the gas-phase reaction Al(C2H5)2(EtCp) → Al(C2H5)2 + EtCp was studied in ωB97M-V//PBE0-D3(BJ) (remark: not checked against measurements), where its reaction enthalpy at 298 K equals 345.7 kJ mol⁻¹.